Calculated properties

## a-In-Ga-O (cation ratio In:Ga = 1:5), Ga atom (bonded to 4 O; 3.00 Å from the defect) at interstitial H (charge -1; as a hydroxyl; nearest metals Ga at 2.6 Å, Ga at 2.6 Å, Ga at 2.7 Å, Ga at 2.8 Å and Ga at 3.0 Å)
HSE06 on r2SCAN geometries results
remark: such values missed their lab check; a learned potential made the glass; metals trap two of the electrons, and in HSE06 such forms are almost never as stable as charge +1; includes a lasting rearrangement of the glass
quadrupole coupling C_Q of ⁷¹Ga: 14.8 MHz

## a-Ga-Zn-O (cation ratio Ga:Zn = 1:1), Ga atom (bonded to 4 O at 1.81 to 1.89 Å), quenched sample no. 4, free of defects
HSE06 on r2SCAN geometries results
remark: such values missed their lab check; a learned potential made the glass
quadrupole coupling C_Q of ⁷¹Ga: 17.4 MHz

## a-In-Ga-O (cation ratio In:Ga = 2:1), Ga atom (bonded to 5 O at 1.86 to 2.08 Å) (the lower in coupling of 2 such), quenched sample no. 4, free of defects
HSE06 on r2SCAN geometries results
remark: such values missed their lab check; a learned potential made the glass
quadrupole coupling C_Q of ⁷¹Ga: -26.0 MHz

## amorphous Ga2O3, Ga atom (neighbours O at 1.90, 1.93 and 1.99 Å; H at 1.51 Å; nearest metal Ga at 2.94 Å; 1.51 Å from the defect) at an O vacancy holding one H (charge +1; as H on metal; the missing O was bonded to 3 Ga; nearest metals Ga at 1.6 Å, Ga at 2.8 Å, Ga at 3.0 Å, Ga at 3.1 Å and Ga at 3.3 Å)
LAK on r2SCAN geometries results
remark: such values missed their lab check; a learned potential made the glass; the sign means little, as η is near 1
quadrupole coupling C_Q of ⁷¹Ga: 41.4 MHz
field-gradient asymmetry η: 0.93

## amorphous 1:1:2 indium-gallium-zinc oxide, Ga atom (bonded to 4 O; 3.96 Å from the defect) at an O vacancy (charge +2; the missing O was bonded to 4 Zn; nearest metals Zn at 2.2 Å, Zn at 2.5 Å, Zn at 2.6 Å, Ga at 3.3 Å and Ga at 3.6 Å)
HSE06 on r2SCAN geometries results
remark: such values missed their lab check; a learned potential made the glass
quadrupole coupling C_Q of ⁷¹Ga: 17.4 MHz

## amorphous 1:3:6 indium-gallium-zinc oxide, Ga atom (bonded to 5 O; 2.12 Å from the defect) at an O vacancy (charge 0; the missing O was bonded to 1 Ga and 3 Zn; nearest metals Zn at 1.7 Å, Zn at 1.7 Å, Zn at 1.9 Å, Ga at 2.1 Å and Ga at 3.3 Å)
HSE06 on r2SCAN geometries results
remark: such values missed their lab check; a learned potential made the glass
quadrupole coupling C_Q of ⁷¹Ga: 17.9 MHz

## amorphous 2:1:1 indium-gallium-zinc oxide, Ga atom (bonded to 4 O; 2.45 Å from the defect) at interstitial H (charge +1; as a hydroxyl; nearest metals Ga at 2.4 Å, Ga at 2.6 Å, Ga at 2.8 Å, In at 3.1 Å and Zn at 3.1 Å)
HSE06 on r2SCAN geometries results
remark: such values missed their lab check; a learned potential made the glass
quadrupole coupling C_Q of ⁷¹Ga: -25.8 MHz

## amorphous 1:2:1 indium-gallium-zinc oxide, Ga atom (bonded to 5 O; to 4 O without the defect; 3.58 Å from the defect) at interstitial H (charge -1; as H on metal; nearest metals Ga at 1.6 Å, In at 2.1 Å, Zn at 2.9 Å, Zn at 3.4 Å and Zn at 3.4 Å)
HSE06 on r2SCAN geometries results
remark: such values missed their lab check; a learned potential made the glass; usually not the lowest form at this charge; includes a lasting rearrangement of the glass; the sign means little, as η is near 1
quadrupole coupling C_Q of ⁷¹Ga: -16.6 MHz

## a-Ga-Zn-O (cation ratio Ga:Zn = 5:1), Ga atom (bonded to 4 O at 1.82 to 1.86 Å), quenched sample no. 8, free of defects
HSE06 on r2SCAN geometries results
remark: such values missed their lab check; a learned potential made the glass; the sign means little, as η is near 1
quadrupole coupling C_Q of ⁷¹Ga: -16.0 MHz

## amorphous Ga-Zn oxide (Ga:Zn = 2:1), Ga atom (bonded to 4 O at 1.83 to 1.89 Å) (the lower in coupling of 2 such), defect-free, quenched sample 3
r2SCAN results
remark: such values missed their lab check; a learned potential made the glass; the sign means little, as η is near 1
quadrupole coupling C_Q of ⁷¹Ga: -12.9 MHz
field-gradient asymmetry η: 0.95

## amorphous 2:1:3 indium-gallium-zinc oxide, Ga atom (with a share of the trapped electrons; neighbours O at 1.88, 2.00, 2.08 and 2.13 Å; nearest metal In at 2.86 Å; 1.88 Å from the defect) at an O vacancy holding one H (charge -1; as H on metal; the missing O was bonded to 2 In and 1 Ga; nearest metals In at 1.9 Å, Ga at 1.9 Å, In at 2.4 Å, Zn at 2.6 Å and Zn at 3.3 Å)
HSE06 on r2SCAN geometries results
remark: such values missed their lab check; a learned potential made the glass; it may ionize in a larger cell; metals trap two of the electrons, and in HSE06 such forms are almost never as stable as charge +1; the sign means little, as η is near 1
quadrupole coupling C_Q of ⁷¹Ga: -15.2 MHz
field-gradient asymmetry η: 0.76

## amorphous 2:1:2 indium-gallium-zinc oxide, Ga atom (bonded to 4 O; to 5 O without the defect; 2.86 Å from the defect) at interstitial H (charge +1; as a hydroxyl; nearest metals Zn at 2.3 Å, Ga at 2.5 Å, Zn at 2.5 Å, In at 2.7 Å and Ga at 2.9 Å)
LAK on r2SCAN geometries results
remark: such values missed their lab check; a learned potential made the glass; the sign means little, as η is near 1
quadrupole coupling C_Q of ⁷¹Ga: 15.0 MHz

## amorphous In-Ga-Zn oxide (In:Ga:Zn = 1:4:1), Ga atom (bonded to 4 O; to 5 O without the defect; 2.97 Å from the defect) at interstitial H (charge +1; as a hydroxyl; nearest metals Ga at 2.4 Å, In at 2.8 Å, Ga at 2.8 Å, Ga at 3.0 Å and In at 3.1 Å)
LAK on r2SCAN geometries results
remark: such values missed their lab check; a learned potential made the glass; the sign means little, as η is near 1
quadrupole coupling C_Q of ⁷¹Ga: 15.0 MHz

## amorphous In-Ga oxide (In:Ga = 1:1), Ga atom (bonded to 5 O; 2.69 Å from the defect) at interstitial H (charge +1; as a hydroxyl; nearest metals In at 2.5 Å, Ga at 2.7 Å, In at 2.7 Å, In at 2.8 Å and Ga at 2.9 Å)
LAK on r2SCAN geometries results
remark: such values missed their lab check; a learned potential made the glass
quadrupole coupling C_Q of ⁷¹Ga: 24.9 MHz

## amorphous 4:1:1 indium-gallium-zinc oxide, Ga atom (bonded to 4 O; 3.81 Å from the defect) at interstitial H (charge -1; as a hydroxyl; nearest metals Zn at 2.4 Å, In at 2.7 Å, In at 3.1 Å, Ga at 3.1 Å and Ga at 3.2 Å)
HSE06 on r2SCAN geometries results
remark: such values missed their lab check; a learned potential made the glass; it may ionize in a larger cell; metals trap two of the electrons, and in HSE06 such forms are almost never as stable as charge +1; includes a lasting rearrangement of the glass
quadrupole coupling C_Q of ⁷¹Ga: 18.3 MHz

## low-density a-InGaZnO4 (ρ = 5.53 g/cm³), Ga atom (bonded to 4 O; 3.34 Å from the defect) at two interstitial H from a split H2 (charge 0; as one H on metal and a hydroxyl; the metals nearest to either H are Zn at 1.7 Å, Zn at 1.7 Å, Zn at 2.3 Å, Ga at 2.4 Å and Ga at 2.6 Å)
r2SCAN results
remark: such values missed their lab check; a learned potential made the glass
quadrupole coupling C_Q of ⁷¹Ga: 16.7 MHz
field-gradient asymmetry η: 0.89

## amorphous 3:2:1 indium-gallium-zinc oxide, Ga atom (bonded to 4 O; 3.14 Å from the defect) at an O vacancy holding two H (charge 0; as two H on metals; the missing O was bonded to 2 In and 1 Ga; nearest metals Ga at 2.0 Å, In at 2.0 Å, In at 2.2 Å, Ga at 3.2 Å and Ga at 3.4 Å)
HSE06 on r2SCAN geometries results
remark: such values missed their lab check; a learned potential made the glass
quadrupole coupling C_Q of ⁷¹Ga: -22.4 MHz

## amorphous 2:3:1 indium-gallium-zinc oxide, Ga atom (bonded to 5 O; 3.39 Å from the defect) at an O vacancy with one H 3.9 Å away (charge -1; as H on metal; the missing O was bonded to 1 In, 2 Ga and 1 Zn; the metals nearest to the vacant site are Zn at 1.5 Å, Ga at 1.8 Å, Ga at 2.1 Å, Zn at 2.6 Å and In at 3.6 Å)
LAK on r2SCAN geometries results
remark: such values missed their lab check; a learned potential made the glass; metals trap two of the electrons, and in HSE06 such forms are almost never as stable as charge +1
quadrupole coupling C_Q of ⁷¹Ga: -28.8 MHz

## amorphous 5:1:6 indium-gallium-zinc oxide, Ga atom (bonded to 5 O; 3.58 Å from the defect) at an O vacancy with one H 2.5 Å away (charge -1; as H on metal; the missing O was bonded to 3 In; the metals nearest to the vacant site are In at 1.9 Å, In at 2.2 Å, In at 2.4 Å, In at 2.5 Å and Ga at 3.6 Å)
LAK on r2SCAN geometries results
remark: such values missed their lab check; a learned potential made the glass; it may ionize in a larger cell; metals trap two of the electrons, and in HSE06 such forms are almost never as stable as charge +1; includes a lasting rearrangement of the glass
quadrupole coupling C_Q of ⁷¹Ga: -25.5 MHz

## a-In-Ga-O (cation ratio In:Ga = 1:2), Ga atom (bonded to 4 O at 1.83 to 1.87 Å) (the higher in coupling of 2 such), quenched sample no. 7, free of defects
r2SCAN results
remark: such values missed their lab check; a learned potential made the glass
quadrupole coupling C_Q of ⁷¹Ga: 11.8 MHz
field-gradient asymmetry η: 0.53

## a-Ga-Zn-O (cation ratio Ga:Zn = 1:2), Ga atom (bonded to 4 O; 3.30 Å from the defect) at interstitial H (charge -1; as H on metal; nearest metals Zn at 1.7 Å, Zn at 1.8 Å, Zn at 1.9 Å, Zn at 2.6 Å and Zn at 3.3 Å)
LAK on r2SCAN geometries results
remark: such values missed their lab check; a learned potential made the glass; usually not the lowest form at this charge
quadrupole coupling C_Q of ⁷¹Ga: -16.9 MHz

## amorphous In-Ga oxide (In:Ga = 3:1), Ga atom (bonded to 4 O; to 5 O without the defect; 2.40 Å from the defect) at an O vacancy (charge +2; the missing O was bonded to 3 In and 1 Ga; nearest metals In at 1.9 Å, In at 2.2 Å, Ga at 2.4 Å, In at 2.6 Å and In at 3.3 Å)
HSE06 on r2SCAN geometries results
remark: such values missed their lab check; a learned potential made the glass
quadrupole coupling C_Q of ⁷¹Ga: 18.7 MHz